Calculations on an O vacancy in amorphous In-Zn oxide (In:Zn = 1:5) (150-atom sample no. 1, Fermi level at the conduction band minimum, against ½O2) with HISS (remark: a learned potential made the glass; not checked against measurements) yield a formation energy at the most stable site in charge state 0 of 2.49 eV. Calculations on H interstitial defect in amorphous InGaZnO₄ (mean over samples, EF = Ec, versus ½H₂) with r2SCAN (remark: a learned potential made the glass; not checked against measurements) yield a formation energy at the most stable site in charge state +1 of -1.22 eV and an E_form at the most stable site (q = -1, hydride only for q = -1) of 0.78 eV. With HISS, we obtain for missing oxygen atom in amorphous In-Ga oxide with an In-to-Ga atomic ratio of 1:1 (N = 180 atoms, sample 4, EF − E_CBM = 0, with respect to ½O₂) (remark: a learned potential made the glass; not checked against measurements) a formation energy at the most stable site in charge state 0 of 2.35 eV. With r2SCAN, we obtain for an O vacancy in amorphous Ga-Zn oxide (Ga:Zn = 5:1) (174-atom sample no. 1, Fermi level at the conduction band minimum, against ½O2) (remark: a learned potential made the glass; not checked against measurements) a formation energy at the most stable site in charge state 0 of 2.91 eV. With HSE06 (relaxed in HSE06), we obtain for interstitial H in amorphous In-Ga-Zn oxide (In:Ga:Zn = 2:1:3) (162-atom sample no. 1, Fermi level at the conduction band minimum, against ½H2) (remark: a learned potential made the glass; not checked against measurements; includes a lasting rearrangement of the glass) a lowest formation energy over all sites for a hydroxyl next to two trapped electrons at charge -1 of 0.40 eV. Calculations on an O vacancy in amorphous Ga-Zn oxide (Ga:Zn = 2:1) (168-atom sample no. 7, Fermi level at the conduction band minimum, against ½O2) with HSE06 (remark: a learned potential made the glass; not checked against measurements; corrected for the glass's own relaxation) yield a formation energy at the most stable site in charge state +2 of 2.93 eV. With HISS, we obtain for interstitial H in amorphous In-Ga-Zn oxide (In:Ga:Zn = 2:1:1) (171-atom sample no. 7, Fermi level at the conduction band minimum, against ½H2) (remark: a learned potential made the glass; not checked against measurements; includes a lasting rearrangement of the glass) a lowest formation energy over all sites for a hydroxyl next to two trapped electrons at charge -1 of -0.18 eV. With HISS, we obtain for hydrogen interstitial (H_i) in a-In-Ga-Zn-O with In:Ga:Zn = 1:2:1 (N = 171 atoms, sample 1, EF − E_CBM = 0, with respect to ½H₂) (remark: a learned potential made the glass; not checked against measurements; includes a lasting rearrangement of the glass) a lowest formation energy over all sites for a hydroxyl next to two trapped electrons at charge -1 of 0.13 eV. Calculations on hydrogen interstitial defect in a-In-Ga-O, In/Ga = 1/2 (N = 180 atoms, sample 4, EF − E_CBM = 0, with respect to ½H₂) with HSE06 (relaxed in HSE06) (remark: a learned potential made the glass; not checked against measurements; includes a lasting rearrangement of the glass) yield a lowest formation energy over all sites for a hydroxyl next to two trapped electrons at charge -1 of -0.05 eV. Calculations on hydrogen interstitial (H_i) in a-In-Ga-Zn-O with In:Ga:Zn = 3:1:1 (N = 168 atoms, sample 3, EF − E_CBM = 0, with respect to ½H₂) with r2SCAN (remark: a learned potential made the glass; not checked against measurements; the trap may ionise in a larger cell; includes a lasting rearrangement of the glass) yield a lowest formation energy over all sites for a hydroxyl next to two trapped electrons at charge -1 of 0.25 eV. Calculations on an O vacancy in amorphous In-Ga-Zn oxide (In:Ga:Zn = 1:3:2) (168-atom sample no. 7, Fermi level at the conduction band minimum, against ½O2) with HSE06 (relaxed in HSE06) (remark: a learned potential made the glass; not checked against measurements) yield a formation energy at the most stable site in charge state +2 of 3.37 eV and a formation energy at the most stable site in charge state 0 of 2.32 eV. With DD-PBE0, we obtain for an O vacancy in amorphous In-Ga-Zn oxide (In:Ga:Zn = 2:1:2) (161-atom sample no. 4, Fermi level at the conduction band minimum, against ½O2) (remark: a learned potential made the glass; not checked against measurements) a formation energy at the most stable site in charge state 0 of 2.19 eV.